## LiNaNb2Se6 [Amm2]
r²SCAN results
electron effective mass: 0.73 m_e

## SnZnAsP [#24], 1/1 superlattice
HSE results
electron effective mass: 0.07 m_e

## MgSr₃Se₄ [#123]
GLLB-SC results
electron effective mass: 0.26 m_e

## SiGeS4 [I-4], 1 + 1 superlattice
r²SCAN results
electron effective mass: 0.94 m_e